r²SCAN+rVV10 gives LaTe₃ (space group Cmcm) a plasma frequency spread Δω_p (max − min) of 6.55 eV.
r²SCAN+rVV10 predicts that LaTe2S (space group Cmcm) has a plasma frequency spread Δω_p (max − min) of 7.72 eV.